DFT results

## RbCuC2 (P42/mmc), electrons
HSE06 + spin-orbit coupling results
thermopower S with 1e+18 carriers/cm³ at room temperature: -394 μV K⁻¹
thermopower S with 1e+19 carriers/cm³ at room temperature: -206 μV K⁻¹
thermopower S with 1e+20 carriers/cm³ at room temperature: -88 μV K⁻¹
thermopower S with 1e+21 carriers/cm³ at room temperature: -45 μV K⁻¹

## CuN$_2$H$_6$Br (C2/c, monoclinic), n-type carriers
r2SCAN + spin-orbit coupling results
thermopower S with 1e+18 carriers/cm³ at room temperature: -407 μV K⁻¹
thermopower S with 1e+19 carriers/cm³ at room temperature: -216 μV K⁻¹
thermopower S with 1e+20 carriers/cm³ at room temperature: -70 μV K⁻¹

## dicopper sulfate (Fddd, orthorhombic), n-type carriers
r2SCAN + spin-orbit coupling results
thermopower S with 1e+18 carriers/cm³ at room temperature: -482 μV K⁻¹
thermopower S with 1e+19 carriers/cm³ at room temperature: -287 μV K⁻¹
thermopower S with 1e+20 carriers/cm³ at room temperature: -116 μV K⁻¹
thermopower S with 1e+21 carriers/cm³ at room temperature: -29 μV K⁻¹

## NaCu3Te2 (R-3m), holes
r2SCAN + spin-orbit coupling results
remark: The undoped crystal's own electrons and holes change the coefficient by 10 μV/K or more up to 10¹⁸ per cm³ at 600 K and up to 10¹⁹ at 900 K, and the second set's often at heavier doping and lower temperature too. Those values, of which some even have their sign reversed, hang on the gap, and on giving electrons and holes the same relaxation time. r2SCAN usually makes a gap too narrow. HSE06 gives these bands a gap of 0.79 eV
thermopower S with 1e+18 carriers/cm³ at room temperature: 399 μV K⁻¹
thermopower S with 1e+19 carriers/cm³ at room temperature: 213 μV K⁻¹
thermopower S with 1e+20 carriers/cm³ at room temperature: 80 μV K⁻¹
thermopower S with 1e+21 carriers/cm³ at room temperature: 57 μV K⁻¹

## Pt2Si (P-62m), electrons
r2SCAN + spin-orbit coupling results
remark: The undoped crystal's own electrons and holes change the coefficient by 10 μV/K or more up to 10²¹ per cm³ at 300 K, up to 10²¹ at 600 K and up to 10²¹ at 900 K, and the second set's often at heavier doping and lower temperature too. Those values, of which some even have their sign reversed, hang on the overlap, and on giving electrons and holes the same relaxation time. HSE06 gives these bands no gap
thermopower S with 1e+18 carriers/cm³ at room temperature: 7 μV K⁻¹
thermopower S with 1e+19 carriers/cm³ at room temperature: 7 μV K⁻¹
thermopower S with 1e+20 carriers/cm³ at room temperature: 7 μV K⁻¹
thermopower S with 1e+21 carriers/cm³ at room temperature: 8 μV K⁻¹

## β′-Mg$_9$Si$_5$, n-type carriers
HSE06 + spin-orbit coupling results
thermopower S with 1e+18 carriers/cm³ at room temperature: -368 μV K⁻¹
thermopower S with 1e+19 carriers/cm³ at room temperature: -249 μV K⁻¹
thermopower S with 1e+20 carriers/cm³ at room temperature: -109 μV K⁻¹
thermopower S with 1e+21 carriers/cm³ at room temperature: -28 μV K⁻¹

## Tb2O2S (P-3m1), electrons
r2SCAN + spin-orbit coupling results
thermopower S with 1e+18 carriers/cm³ at room temperature: -497 μV K⁻¹
thermopower S with 1e+19 carriers/cm³ at room temperature: -301 μV K⁻¹
thermopower S with 1e+20 carriers/cm³ at room temperature: -126 μV K⁻¹
thermopower S with 1e+21 carriers/cm³ at room temperature: -35 μV K⁻¹

## ammonium tetrafluorogallate (I4/mcm, tetragonal), mobile holes (h⁺)
r2SCAN + spin-orbit coupling results
remark: The holes are so heavy that they may hop rather than move in bands, which the calculation assumes
thermopower S with 1e+18 carriers/cm³ at room temperature: 802 μV K⁻¹
thermopower S with 1e+19 carriers/cm³ at room temperature: 604 μV K⁻¹
thermopower S with 1e+20 carriers/cm³ at room temperature: 408 μV K⁻¹
thermopower S with 1e+21 carriers/cm³ at room temperature: 224 μV K⁻¹

## AgLa$_3$GeS$_7$ (P6$_3$, hexagonal), n-type carriers
r2SCAN + spin-orbit coupling results
thermopower S with 1e+18 carriers/cm³ at room temperature: -570 μV K⁻¹
thermopower S with 1e+19 carriers/cm³ at room temperature: -373 μV K⁻¹
thermopower S with 1e+20 carriers/cm³ at room temperature: -183 μV K⁻¹
thermopower S with 1e+21 carriers/cm³ at room temperature: -52 μV K⁻¹

## stillwellite-type BaBAsO$_5$, n-type carriers
HSE06 + spin-orbit coupling results
thermopower S with 1e+18 carriers/cm³ at room temperature: -408 μV K⁻¹
thermopower S with 1e+19 carriers/cm³ at room temperature: -217 μV K⁻¹
thermopower S with 1e+20 carriers/cm³ at room temperature: -71 μV K⁻¹

## monoclinic Rb₂KInF₆, conduction-band electrons
r2SCAN + spin-orbit coupling results
thermopower S with 1e+18 carriers/cm³ at room temperature: -422 μV K⁻¹
thermopower S with 1e+19 carriers/cm³ at room temperature: -230 μV K⁻¹
thermopower S with 1e+20 carriers/cm³ at room temperature: -78 μV K⁻¹

## La2Ti3O9 (C2/m), electrons
r2SCAN + spin-orbit coupling results
thermopower S with 1e+18 carriers/cm³ at room temperature: -557 μV K⁻¹
thermopower S with 1e+19 carriers/cm³ at room temperature: -360 μV K⁻¹
thermopower S with 1e+20 carriers/cm³ at room temperature: -174 μV K⁻¹
thermopower S with 1e+21 carriers/cm³ at room temperature: -39 μV K⁻¹